Simulation summary

Compound, Space group, System, Theory, Mean electron mass [m_e]
ScIn3S6, R-3, -0.5% biaxial strain in the (10-10) plane, DFT-PBEsol, 0.15
Ba2BiBr, R-3m, -, WC, 0.42
PS3F, Pc, (100) in-plane biaxial strain of +3.6%, DFT (LDA), 1.74
Sn2Zn2SeTe3, P3m1, -, rev-vdW-DF2, 0.46